Simulation summary

| crystal | space group | case | functional | ionization potential [eV] |
|---|---|---|---|---|
| BaSb2O6 | P-31m | (0001) surface | r2SCAN+rVV10 | 4.66 |
| monoclinic Ga2S5 | C2/m, No. 12 | (20-1) surface | r2SCAN+rVV10 | 5.90 |